Simulation summary

1. porous OSG (SiCOH) network of composition Si27C18O45H54 with three Si atoms for every two methyl groups, one CO2 molecule, TS geometry at one supercell's bottleneck, centred 2.5 Å from the nearest atom of the empty host, with a closest O–H contact of 2.64 Å: r²SCAN+rVV10 (remark: the glass is a bond-switching model; one of the path's saddles is unconfirmed, so the barrier may be too low) highest harmonic frequency of the guest (host atoms fixed) 2410 cm^-1, 2nd highest harmonic frequency of the guest (host atoms fixed) 1350 cm^-1, guest harm. vib. freq. (3rd highest, glass fixed) 640 cm^-1, 4th highest harmonic normal-mode frequency of the gas species with the glass network fixed 640 cm^-1, 5th highest harmonic normal-mode frequency of the gas species with the glass network fixed 90 cm^-1, 6th highest harmonic normal-mode frequency of the gas species with the glass network fixed 80 cm^-1
2. bare W(110) surface, reaction Mo(CO)6 → Mo(CO)5* + CO* at a full inhibitor layer of N,N-dimethylaniline (bound by PhNMe2 → C8H10N* + ½ H2; 2.0 per nm²), less one molecule per cell,, 1.48 nm² supercell: r²SCAN+rVV10 (remark: not checked against measurements; from a constrained structure, not a true saddle; other bonds change too) apparent barrier (transition state vs. separated reactants) -5.39 eV, transition-state destabilization by the inhibitor (positive if raised), inhibited minus uninhibited surface at their respective best sites 0.21 eV
3. amorphous silicon nitride with 20 at.% incorporated H (SiN:H, simulated as Si44N62H26), reaction Si-H + H2O → Si-OH + H2 of one molecule with one Si-H bond, one site selected for low TS energy, d(Si–H) = 1.48 Å, attacked Si with 1 H and 3 N neighbors, leaving H with 1 Si: r²SCAN on r²SCAN+rVV10 geometries (remark: not checked against measurements; the glass is a bond-switching model) encounter complex energy relative to the infinitely separated molecule and glass -0.61 eV
4. RuAl(110) (clean surface), C atom (bonded to 2 H and 2 C) of intact adsorbed EtCOOH, adsorbed at a surface density of 1.00 × 10¹⁴ per cm²: r²SCAN ΔSCF on r²SCAN+rVV10 geometries (remark: its lab check passed, but had no case like this) C 1s binding energy (referenced to the Fermi level, calibrated to one measured line) 285.08 eV
5. a-Al2SiO5, one H2O molecule, single-cell bottleneck, center-to-nearest-atom distance 1.8 Å in the pristine glass, closest approach 1.56 Å between H and O: r²SCAN+rVV10 (remark: not checked against measurements; a learned potential made the glass; bonds of the glass change; for the intact gas, which may also react with the glass) activation energy of permeability (peak of the lowest-barrier path across the glass, gas-phase reference) 0.73 eV, overall diffusion barrier along the optimal minimum-energy path (MEP) through the glass, referenced to the lowest-energy site 2.46 eV, zero-point energy correction to the permeation barrier 0.11 eV
6. ZnO (wurtzite), Cd content 16.7% of cation sites, zero external stress, random alloy modelled by one Zn40Cd8O48 SQS, no domain walls: r2SCAN (remark: not checked against measurements) piezoelectric stress coefficient e33 1.34 C m⁻², piezoelectric stress coefficient e31 -0.65 C m⁻², piezoelectric stress coefficient e15 -0.51 C m⁻², clamped-film piezoelectric coefficient e31,f -1.40 C m⁻²
7. monoclinic indium gallium zinc oxide in P2/m, tin-oxygen pair (Sn_In–O_i), ordered rows of Ga and Zn, defect charge +1, C1 point symmetry: RPBE at r²SCAN's lattice (remark: the structure may be metastable in r2SCAN) bond length r(O–O) in the defect center 1.451 angstrom
8. B2 ScRh in Pm-3m, r2SCAN structure: r²SCAN with spin–orbit coupling areal ballistic conductance for transport normal to the (001) plane 0.409 ×10¹⁵ S/m², areal ballistic conductance for transport normal to the (110) plane 0.424 ×10¹⁵ S/m², areal ballistic conductance for transport normal to the (111) plane 0.428 ×10¹⁵ S/m²
9. gas-phase reaction AlCl2(O2CH) → AlCl2 + O2CH: ωB97M(2)//PBE0-D3(BJ) (remark: not checked against measurements) bond dissociation energy at 298 K (as an enthalpy) 569.7 kJ mol⁻¹
10. bare Ru(0001) surface, reaction HfCpCl3 → C5H4Cl3Hf* + H* (by C-H scission; HfCpCl3 = trichloro(cyclopentadienyl)hafnium) at a full inhibitor layer of acetic acid (bound by AcOH → C2H3O2* + ½ H2; 7.6 per nm²), less one molecule per cell,, at a gas pressure of 10 Pa, in a 1.57 nm² simulation cell: transition-state theory on optB88-vdW//r²SCAN+rVV10 (remark: not checked against measurements; with estimated vibrations) log10 of the surface reaction rate constant relative to the adsorbed state, k in s⁻¹, T = 250 °C -4.2
11. adlayer of RuCp on Ru/Si-terminated CsCl-type RuSi(110), surface cell area 0.97 nm²: rev-vdW-DF2 (remark: at best metastable in rev-vdW-DF2; a forced packing, past saturation) φ (coverage 5.1 nm⁻²) 3.66 eV, mean net charge per adsorbate from Bader analysis, coverage 5.1 per nm² -0.20 e
12. vacancy-compensated antipolar Pbca-Hf0.5Zr0.5O2 (12.5 cation% La, 6.25 cation% Si, 3.12% of O sites vacant), zero pressure, one Hf13Zr13La4Si2O62 SQS: HSE06 on r²SCAN+rVV10 geometries (remark: not checked against measurements) offset of the highest occupied level from that of the polar Pca2_1 phase, aligned at the anions -0.16 eV, anion-aligned conduction band edge, with the polar Pca21 phase's conduction band edge as zero -0.10 eV